DFT results

PtNi3GeSi3 (space group Pm, monoclinic) | DFT-PBE | shortest distance from Si to its first shell of neighbours: 2.272 Å | longest distance from Si to its first shell of neighbours: 2.733 Å
Ni4GeSi3 (space group Pm, monoclinic) | DFT-PBE | shortest distance from Si to its first shell of neighbours: 2.281 Å | longest distance from Si to its first shell of neighbours: 2.745 Å
CSi2N4 (space group P21/m, monoclinic) | DFT-PBEsol | shortest distance from Si to its first shell of neighbours: 1.706 Å | longest distance from Si to its first shell of neighbours: 1.752 Å
SiGe (space group Iba2, orthorhombic), ε_biax = +3.6% in the (001) plane | DFT-PBEsol (remark: doubtful) | shortest distance from Si to its first shell of neighbours: 2.415 Å